Computed values

Formula & Space group & Method & Calculated minimum direct energy gap [eV] \\
\hline
palmierite-type Ba$_3$Nb$_2$O$_8$ & R-3m & PBEsol & 4.700 \\